Calculated properties

Na2TlBiI6 (R3), neutral I vacancy (site 1 of 2), 30-atom cell by LDA -> total spin moment per cell 1 Bohr magnetons, maximum spin magnetic moment on a single atom 0.463 Bohr magnetons
Ga<sub>6</sub>Zn<sub>2</sub>Ba (P4/mmm), germanium-on-gallium substitution (10-fold site), 1 out of 24 by PBEsol+D3(BJ) (remark: doubtful: it includes the strain energy of another functional's geometry) -> ΔE<sub>sub</sub> 0.27 eV
ScInN2 (P3m1), (11-20) surface, 8.9 Å film by MACE-MPA-0 (machine-learned potential) -> surface energy σ 1.34 J/m^2
Y4NiPd15P8 (C2) by HSE06 -> density of states within about 0.4 eV of the Fermi energy 0.293 states/eV per atom